Compound; Space group; System; Theory; Remark; Result
rhombohedral Cd5SeTe4; R3m, no. 160; (010)-oriented surface, film 9.1 angstroms in thickness; DFT-PBEsol; -; surface formation energy 0.27 J m-2
RbInBr4; P21/c; -; PET-OMat-S+D3(BJ) (machine-learned potential); -; atomic volume 34.4 A^3/atom
D022 zirconium trialuminide; -; -; DFT (r2SCAN); -; "D(E) averaged from about 0.2 eV below to about 0.2 eV above EF 0.320 states/eV per atom; ⟨vF⟩ 6.413 10⁵ m/s"
monoclinic BiSb3Se4Te2; Pm, no. 6; -; PBE+D3(BJ); -; avg. interlayer spacing 9.597 angstrom
InGa5Al4Sb10; Pm; -; DFT-PBEsol; -; "density ρ 5.046 g/cm³; ⟨dNN⟩ 2.659 angstrom; cell parameter a 7.550 angstrom; lattice constant b 4.384 angstrom; unit-cell parameter c 17.96 angstrom; lattice angle β of the conventional cell 97.93 deg"
rhombohedral silver indium ditelluride; R3m, no. 160; -; revPBE; -; "D(E) averaged from about 0.2 eV below to about 0.2 eV above EF 0.448 states/eV per atom; ⟨vF⟩ 6.277 10⁵ m/s"
MgZnSe2; -; slab model of the (11-20) surface, approximately 10 Å thick, with Te on the outermost Se sites; DFT-PBEsol; -; EA 3.53 eV
trigonal WMoSTe3; P-3m1, no. 164; neutral W vacancy defect, 36-atom supercell; DFT (LDA); doubtful; total spin magnetic moment of the cell 0.001 μB